r²SCAN predicts that Ga2Al2NP3 [P3m1] has an elastic-constant Debye temperature TD of 502.5 K.

DFT-LDA predicts that S5TeZn6 [P31m] has an elastic-constant Debye temperature TD of 314.8 K.

r²SCAN predicts that HIOSr [C2/m] (at the lattice parameters of SrHOBr) has an elastic-constant Debye temperature TD of 182.8 K.

HSE gives ZnSc2O [R-3m] (on the lattice of MgSc2O) an elastic-constant Debye temperature TD of 422.7 K.

r²SCAN predicts that BaPdAuGa [R3m] (on the lattice of BaPdCuGa) has an elastic-constant Debye temperature TD of 192.5 K.

SevenNet-0 (machine-learned potential) gives AsGa4PSb2 [Amm2] an elastic-constant Debye temperature TD of 215.0 K.

GGA-PBEsol predicts that S2SeTeZn4 [P3m1] has an elastic-constant Debye temperature TD of 283.9 K.

GGA-PBEsol gives Sb3Sc4Se [Cmmm] an elastic-constant Debye temperature TD of 321.1 K.

r²SCAN predicts that half-Heusler ErNiSb [F-43m] has an elastic-constant Debye temperature TD of 312.4 K.

GGA-PBEsol gives BaGa5Ir2 [Immm] an elastic-constant Debye temperature TD of 240.8 K.

PET-OMat-S (machine-learned potential) predicts that Cu3V [P63/mmc] (remark: not the ground state) has an elastic-constant Debye temperature TD of 356.2 K.

GGA-PBEsol predicts that FrK2NbO4 [I-42m] has an elastic-constant Debye temperature TD of 184.5 K.